DFT results

Within transition-state theory on optB88-vdW//r²SCAN+rVV10, the reaction N-H* + Ru(acac)3 → N-Ru(acac)2* + Hacac (Ru(acac)3 = tris(acetylacetonato)ruthenium) on amorphous Si3N4 with 4.3 NH2 and 4.3 NH per nm² (2.33 nm² cell, gas at 10 Pa) (remark: not checked against measurements; its edge-sharing tetrahedra may be unusually reactive; one patch of a glass that a learned potential made; the slab has a lower form) is found to have a −kB d ln k_des/d(1/T) of the gaseous product at 250 °C of 0.84 eV and a log10 k_des (k_des in s⁻¹) for the gaseous product at 250 °C of 11.1.

a parallel bilayer of HfSe2 midway between AbC AbC and AbC BcA stacking (sites lettered from the bottom, anions in capitals) was studied in rev-vdW-DF2 (remark: not checked against measurements; sensitive to the choice of valence shells), where its relative stacking energy (AbC AbC taken as zero) equals 31.52 meV per unit cell and its spacing of the atomic planes bounding the van der Waals gap equals 3.200 angstrom.

the gas-phase reaction between OsO4 and SiH4 yielding the addition product OsO2(SiH3O)(OH) was studied in PBE0-D3(BJ)//ωB97X-D3(BJ) (remark: not checked against measurements), where its activation enthalpy ΔH‡ at 298 K for the singlet pathway from isolated reactants equals 55.8 kJ mol⁻¹.

Within DD-r²SCAN, the (Al_Ga + Va_O) complex in monoclinic IGZO (InGaZnO4) (P2/m, monoclinic) (ordered cations, at the O site with nearest neighbours 1 Ga + 3 In (d_avg = 2.15 Å), spin moment 0 μB in the +2 charge state and 1 μB in the +1 charge state) (remark: one charge is never the lowest (negative U); the pair isn't bound at some charges) is found to have a (+/2+) charge transition level above the VBM of 3.48 eV and a (+/2+) charge transition level below the CBM of 0.61 eV.

An O atom (bonded to 2 In and 2 Zn at 1.90 to 2.38 Å) in amorphous In-Ga-Zn oxide (In:Ga:Zn = 3:1:1) (defect-free, quenched sample 1) was studied in LAK on r²SCAN geometries (remark: such values missed their lab check; a learned potential made the glass), where its ¹⁷O NMR quadrupolar coupling parameter C_Q equals 2.22 MHz.

Within rev-vdW-DF2, the band of the wag of SiH2 bonded to I and O (mixed with the bend of OH bonded to Si; one mode per cell) at the reacting site before the step O-SiH2I* + H2O → O-SiH2(OH)* + HI (earlier: SiH2I2 binds at O-H and loses I as HI) on SiO2(101) (α-cristobalite, 4.9 single silanols/nm²) (in-plane cell area of 1.6 nm²) (remark: not checked against measurements) is found to have a per-cell infrared absorption intensity for light polarized normal to the surface of 99 km/mol.

Within r²SCAN+rVV10 on rescaled rev-vdW-DF2 geometries, Si_Al in CuAl2(001) (θ phase, Al termination, depth 4.7 Å) (remark: the same calculation in rev-vdW-DF2 missed its lab check on pure metals) is found to have an E_f(Si_Al) with respect to solid Si and Al of 0.59 eV.

the reaction NH3* + O* → NH2* + OH* on Al/Co-terminated CoAl(110) was studied in RPBE//rev-vdW-DF2 (remark: not checked against measurements), where its energy of reaction with all species adsorbed separately equals 0.39 eV.

Within transition-state theory on rev-vdW-DF2//r²SCAN+rVV10, the reaction Mo(CO)6 → Mo(CO)5* + CO* at a full inhibitor layer of trimethoxy(phenyl)silane (bound by SiPh(OMe)3 → SiC9H13O3* + ½ H2; 1.3 per nm²), less one molecule per cell, on pristine Mo(110) (lateral cell area 1.54 nm², under 10 Pa of gas) (remark: not checked against measurements; from a constrained structure, not a true saddle; with estimated vibrations) is found to have a log10 of the net turnover frequency in s⁻¹ at 150 °C, neglecting competing reactions of 4.2, a log10 of the net turnover frequency in s⁻¹ at 250 °C, neglecting competing reactions of 4.2 and a log10 of the net turnover frequency in s⁻¹ at 350 °C, neglecting competing reactions of 4.1.

Within r²SCAN molecular dynamics, one impact of a neutral 8 eV He atom on pristine W(100) (incident along the normal, on a line that passes 0.35 Å from W 1.5 Å below the top and 1.87 Å from W 3.1 Å below the top, slab at 0 K, depths below the host's highest atom, negative above it) (remark: one trajectory, not a mean) is found to have a projectile nearest-neighbour distance after 22.7 fs of 1.52 angstrom, a projectile nearest-neighbour distance after 28.2 fs of 1.43 angstrom, a projectile nearest-neighbour distance after 32.8 fs of 1.88 angstrom, a projectile nearest-neighbour distance after 36.6 fs of 2.44 angstrom, a projectile nearest-neighbour distance after 43.8 fs of 3.32 angstrom and a projectile nearest-neighbour distance after 47.3 fs of 3.78 angstrom.

Within r²SCAN, the B_i defect in monoclinic hafnia (net spin moment: 0 μB for charge +3, 1 μB for charge +2, metastable defect configuration for charge +2) (remark: one charge is never the lowest (negative U); from an extrapolated curve; such values missed their lab check) is found to have a Franck–Condon relaxation energy in charge state +2 after a vertical transition from charge state +3 of 0.88 eV and a Huang–Rhys factor for lattice relaxation after the charge-state change +3 → +2, evaluated in charge state +2 of 29.

Within PBE0-D3(BJ), the gas-phase reaction La(triaz)3 → La(triaz)2 + triaz (triaz: 1,3-diisopropyltriazenido) (remark: not checked against measurements; the functionals disagree widely) is found to have a bond dissociation enthalpy at 298 K of 422.0 kJ mol⁻¹ and a ΔrS(298 K, 1 bar) of 221 J/(mol K).

Within B3LYP-D4/C-PCM, the first transition state for cleavage of the Si–Ge bond in the SiGe cluster model Si(GeH3)F2-GeH3 by HF2⁻ in aqueous solution (3 further explicit waters, etchant at 1 mol/L, associative path; at this point: Si-F forms) is found to have an interatomic distance r(Si-Ge) for the bond to the departing group of 2.389 angstrom, an imaginary-mode frequency νi (magnitude) of 51 cm⁻¹, an incipient Si–F bond length of 2.192 angstrom and a forming bond–leaving group bond angle of 82 °.

the (31-40) 180° domain wall in wurtzite BeO (kinked IDB*, kink spacing 3½ cells, migrating by kink motion, -2% biaxial strain perpendicular to the polar axis) was studied in LDA on r²SCAN+rVV10 geometries (remark: not checked against measurements), where its domain wall energy density equals 303.1 mJ/m² and its energy barrier for domain-wall motion by one step, per unit area equals 170.3 mJ/m².

the reaction chain-C6* → CCCC* + C2* on Al-terminated Al3Ti(110) (chain-C6: a chain of bare carbon atoms) was studied in rev-vdW-DF2 (remark: this method missed its lab check), where its Ea from the adsorbed reactant equals 0.97 eV.

a single Ru adatom on Ta(110) under 1.5% of biaxial compression was studied in transition-state theory on PBEsol with r²SCAN+rVV10's prefactor (remark: not checked against measurements), where its adatom hop rate per path along the easy diffusion direction at 25 °C equals 42 s⁻¹, its adatom hop rate per path along the easy diffusion direction at 100 °C equals 5700 s⁻¹, its adatom hop rate per path along the easy diffusion direction at 250 °C equals 1.5e+06 s⁻¹ and its adatom hop rate per path along the easy diffusion direction at 400 °C equals 3.4e+07 s⁻¹.

the gas-phase reaction ScCp3 + HF → ScCp2F + CpH was studied in CCSD(T)//PBE0-D3(BJ) (remark: not checked against measurements), where its ΔH_298K for the reaction equals -93.6 kJ mol⁻¹.

The Va_Zn defect in zinc(II) oxide (ZnO) (M_tot = 1 μ_B at q = -1, M_tot = 0 μ_B at q = -2) was studied in r²SCAN (remark: this method missed its lab check), where its (2-/-) charge transition level above the VBM equals 0.58 eV and its (2-/-) charge transition level below the CBM equals 0.67 eV.

Within HSE06 on r²SCAN geometries, an O atom (bonded to 1 In, 2 Ga and 1 Zn; 3.19 Å from the defect) at interstitial H (charge +1; as a hydroxyl; nearest metals Zn at 2.5 Å, Zn at 2.7 Å, In at 2.7 Å, Zn at 2.7 Å and Ga at 2.8 Å) in amorphous In-Ga-Zn oxide (In:Ga:Zn = 1:3:6) (remark: such values missed their lab check; a learned potential made the glass; includes a lasting rearrangement of the glass) is found to have a ¹⁷O NMR quadrupolar coupling parameter C_Q of 2.63 MHz.

the product adduct in the gas-phase ligand-exchange reaction of NbCl5 with Al(CH3)3 to give Nb(CH3)Cl4 and Al(CH3)2Cl (singlet state) was studied in PBE0-D3(BJ)//ωB97X-D3(BJ) (remark: not checked against measurements), where its relative enthalpy ΔH at 298 K (isolated reactants taken as zero) equals -118.9 kJ mol⁻¹.

Within PBE0-D3(BJ)//ωB97X-D3(BJ), the gas-phase dissociation Mo(NMe2)2 → Mo(NMe2) + NMe2 (remark: not checked against measurements) is found to have a bond dissociation energy D_0 of 3.09 eV.

A Ga atom (bonded to 4 O; 3.34 Å from the defect) at interstitial H (charge -1; as a hydroxyl; nearest metals Ga at 2.5 Å, Ga at 2.7 Å, In at 2.8 Å, In at 3.0 Å and Ga at 3.2 Å) in amorphous In-Ga-Zn oxide (In:Ga:Zn = 2:3:1) was studied in r²SCAN (remark: not checked against measurements; a learned potential made the glass; it may ionize in a larger cell; metals trap two of the electrons, and in HSE06 such forms are almost never as stable as charge +1; without the cell's charged background, about 0.2 eV higher per unit of positive charge; with the core hole its sign may differ), where its initial-state chemical shift of the Ga 1s binding energy from its mean in the defect-free film equals 0.08 eV and its Ga 1s binding energy shift in the initial-state approximation, relative to the same atom without the defect equals 0.00 eV.

Within RPBE, the bcc W(110)/melt-quenched TaN/bcc W(110) junction with a TaN thickness of about 5 Å (small samples, N = 3, lowest-energy one taken, film stack named from the bottom layer upward, close-packed directions parallel) (remark: the same calculation in r2SCAN missed its lab check; a learned potential made the glass; the film has reacted with the leads) is found to have an unrelaxed work of separation at the weakest rigid cut of 3.65 J m-2, a relaxed work of separation at the weakest unrelaxed cut of 2.19 J m-2, an unrelaxed separation work between the underlying W and the TaN of 4.75 J m-2 and a rigid W_sep at the TaN/upper W interface of 5.38 J m-2.

Within r²SCAN+rVV10, polar orthorhombic (Pca21) Hf0.5Zr0.5O2 with Mg on 3.12% of the cation sites and compensating vacancies on 1.56% of the O sites (clamped to the polar phase's (001) plane at +2% biaxial strain, in its own lowest orientation, one quasi-random Zr16Hf15MgO63 cell) is found to have a mean atomic charge of Mg from Bader analysis of 1.77 e, a mean atomic charge of Hf from Bader analysis of 2.73 e, a mean atomic charge of Zr from Bader analysis of 2.69 e and a mean atomic charge of O from Bader analysis of -1.36 e.

Within optB88-vdW//rev-vdW-DF2, CN adsorbed on Al/Ni-terminated NiAl(110) precovered with 6.4 CN per nm² (in-plane cell area 0.94 nm²) (remark: the same calculation in rev-vdW-DF2 missed its lab check on clean surfaces; the layer rearranges into a higher form than its reference, and a lower one may exist) is found to have a formation energy referenced to gas-phase CH4, NH3 and H2 of 2.93 eV and a ΔE_ads relative to the clean surface (positive = weaker adsorption) of 0.75 eV.

One HF molecule in silicon (amorphous, hydrogenated, 10 at.% H, cell formula H12Si108) (lowest-energy interstitial site of one cell, centre 2.22 Å from the nearest pristine host atom, shortest nonbonded contact H···H 1.47 Å) was studied in r²SCAN on r²SCAN+rVV10 geometries (remark: not checked against measurements; a learned potential made the glass; for the intact gas, which may also react with the glass), where its solution energy (relative to the free gas, negative if bound) equals -0.18 eV.

Within ωB97M-V/C-PCM//B3LYP-D4, Si-O bond breaking by HF2⁻(aq) in SiO2 modeled as a Si(OH)F2-OSiH3 cluster (6 additional explicit H₂O, etchant at 1 mol L⁻¹, associative reaction path) (remark: this method missed its lab check; the change with temperature is unreliable) is found to have a log10 of the Eyring rate constant per bond (s⁻¹) at 80 °C and 1 M etchant of 6.1.

The reaction Mo(NtBu)2(NMe2)2 → Mo(NtBu)(NMe2)2* + NtBu* (Mo(NtBu)2(NMe2)2 = bis(tert-butylimido)bis(dimethylamido)molybdenum) on pristine Cu(111) (lateral cell area 1.48 nm², under 10 Pa of gas) was studied in transition-state theory on rev-vdW-DF2//r²SCAN+rVV10 (remark: this method missed its lab check on sticking probabilities; the product can fall back, so it assumes a further step that takes 1 s; with estimated vibrations), where its log10 of the net turnover frequency in s⁻¹ at 150 °C, neglecting competing reactions equals -4.4, its log10 of the net turnover frequency in s⁻¹ at 250 °C, neglecting competing reactions equals -4.5, its log10 of the net turnover frequency in s⁻¹ at 350 °C, neglecting competing reactions equals -5.7 and its log10 of the net turnover frequency in s⁻¹ at 450 °C, neglecting competing reactions equals -7.1.

a single Ge atom adsorbed on bare Si(100) in the p(2×2) asymmetric-dimer reconstruction was studied in PBEsol (remark: the same calculation in r2SCAN+rVV10 missed its lab check on barriers; probably depends on the cell's size), where its adatom migration barrier for hopping in the most favorable direction equals 0.423 eV and its Ea for hopping along the second-fastest diffusion direction equals 0.916 eV.

Within harmonic transition-state theory on RPBE//rev-vdW-DF2, *CH3CH(CH3)CH3 → *CH3CH(CH2)CH3 + *H on the Al/Ir-terminated IrAl(110) facet is found to have a 300 °C reverse rate constant per site at unit coverages, log10(k/s⁻¹) of 7.3 and a log10 of the reactive sticking probability at 300 °C of -12.1.

The reaction Si-OH + H2 → Si-H + H2O of one molecule with one Si-OH bond in OH-containing amorphous SiO2 (OH/Si molar ratio 1/6, cell composition Si36O75H6) (minimum over the sampled bonds of this type) was studied in r²SCAN+rVV10 (remark: barely checked against measurements; the glass is a bond-switching model; probably about 0.2 eV too low, to judge by coupled cluster on molecules), where its ETS (vs. free gas + empty glass) equals 2.19 eV.

the reaction Ru(C6H6)(chd)* → Ru(chd)* + C6H6* on Ru(0001) precovered with 5.0 O per nm² (1.59 nm² cell, chd: 1,3-cyclohexadiene) was studied in harmonic transition-state theory on r²SCAN+rVV10//rev-vdW-DF2 (remark: the same calculation in rev-vdW-DF2 missed its lab check on clean surfaces' barriers; DFT didn't follow the whole path; the saddle is mainly another motion than the bond's breaking; may be too fast, as any rise to the separated fragments isn't counted), where its log10 of the rate constant of the forward reaction in s⁻¹ at 200 °C equals 0.0, its log10 of the rate constant of the forward reaction in s⁻¹ at 300 °C equals 2.1 and its log10 of the rate constant of the forward reaction in s⁻¹ at 400 °C equals 3.6.